Calculated properties

orthorhombic In2Mo3O12 / r2SCAN / elongation of the equilibrium morphology: 1.06 / particle flatness (Wulff model): 1.24 / proportion of the equilibrium particle surface occupied by the dominant facet type: 37 % / Wulff-averaged surface energy: 0.52 J m⁻² / formation energy of a 5 nm nanoparticle: -1.962 eV/atom / sphericity Ψ of the equilibrium particle shape: 0.886